formula & symmetry & system & theory & remark & E$_{f}$ [eV] \\
\hline
BiInTe$_{3}$ & P-1 & neutral tellurium-site vacancy (next to 1 In), 30 atoms per supercell, pure elements as reference & r2SCAN+D3(BJ) & - & 0.81 \\
Cs2SnSb2 & C2/c & neutral Sb vacancy, 30-atom cell, from the pure elements & HSE06 & - & 1.23 \\
Ga6AlAsSb6 & R3m & neutral O interstitial, 42-atom cell, from the pure elements & LDA & doubtful: it includes the strain energy of another functional's geometry & -2.97 \\
HfNbTi2O8 & Immm & neutral O vacancy (next to 1 Nb and 2 Ti), 36-atom cell, from the pure elements & r²SCAN & - & 6.13 \\